Relaxed structures from a DFT study of the gas-phase protolysis WO(NH2)3F + NH3 → WO(NH2)4 + HF

They can include metastable forms and fragments. Learned potentials proposed many of the starting structures.

The reactants' complex (1 F, 9 H, 4 N, 1 O and 1 W atoms, singlet), relaxed in ωB97X-D3(BJ):
16
pbc="F F F"
W -0.151 0.181 0.298
F -0.37 -1.633 -0.498
N -1.414 -0.01 1.784
H -1.135 -0.277 2.714
H -2.372 0.297 1.734
N -1.576 0.615 -1.001
H -1.842 1.547 -1.286
H -2.107 -0.098 -1.482
N 1.302 -0.73 1.278
H 2.043 -0.269 1.787
H 1.397 -1.736 1.294
O 0.469 1.764 0.449
N 1.288 0.11 -1.564
H 1.043 0.815 -2.249
H 1.17 -0.813 -1.97
H 2.255 0.238 -1.289
